Calculated properties

[DD-RSH-CAM] Sc₂PbZrO₆ (space group R3): calculated widest gap in the density of states around EF = 5.411 eV, calculated energy separation between the highest filled and lowest empty states = 5.411 eV
[PBEsol] Mg₁₄ZrNi (space group P6̄m2), neutral missing Mg atom (VMg) (next to 10 Mg and 2 Zr), simulation box of 32 atoms: DOS near EF (about ±0.4 eV) = 0.545 states/eV per atom
[PBEsol] Ti₃MnPd₄ (space group P4/mmm): formation energy = -0.54 eV/atom
[HSE06] Hf₃Cu₂Al₇ (space group C2/m), Mn atom occupying a Cu lattice site (MnCu), 1-in-6 replacement: DOS near EF (about ±0.4 eV) = 0.230 states/eV per atom
[r2SCAN+D4] KSrCaBiO5 (space group Imm2): CBM effective mass = 0.59 mₑ
[LDA] C54 TiGe2 (space group Fddd), (010) surface, 10.7 Å film: E_vac − EF = 4.83 eV
[PBEsol] CoPd₄Ni₃(112̄0) (space group P3m1), 6.6 Å slab: surface energy = 2.02 J/m²
[N12-SX] CaAuSb, film with its surfaces parallel to the (101̄0) planes, approx. thickness 8 Å, Ag instead of the outermost Au: calculated energy gap = 0.47 eV
[r2SCAN+SOC] AuCu₁₄Zn (space group Amm2): DOS near EF (about ±0.4 eV) = 0.285 states/eV per atom
[r²SCAN] RuAl6Si2 (space group P31m), neutral Al-on-Si antisite, 27-atom cell, from the pure elements: defect formation energy = 0.43 eV
[PET-OMAD-S (machine-learned potential)] Sn₅Ge₇ (space group P3m1), Ga atom occupying a Ge lattice site (GaGe) (site 1 of 7), 1-in-21 replacement: substitution energy E_sub = -0.02 eV
[r²SCAN] KReO₄ (space group C2/c), Cs atom occupying a K lattice site (CsK), 1-in-4 replacement: substitution energy E_sub = 0.22 eV
[HSE06] Pb₅SnSe₃Te₃ (space group Cm), neutral Sn on the Te site (SnTe) (site 1 of 3), 36-atom supercell, elemental reference states (remark: doubtful: it includes the strain energy of another functional's geometry): defect formation energy = 2.31 eV
[r²SCAN] Mg3CdHf4Bi4 (space group Amm2) (remark: doubtful: the k-mesh, or the interpolation on it, may be too coarse): a-axis lattice constant = 6.235 angstrom, lattice parameter b = 6.250 angstrom
[HSE06] K₂SrZn₂S₄(010) (space group C2/m), 6.0 Å slab: CBM depth below vacuum = 0.86 eV
[r²SCAN] NbVCr₄ (space group F4̄3m): a-axis lattice constant = 6.779 angstrom, ρ_calc = 7.501 g/cc, average nearest-neighbor distance = 2.531 angstrom, mean interatomic distance between vanadium and its 16 nearest neighbouring atoms = 2.841 angstrom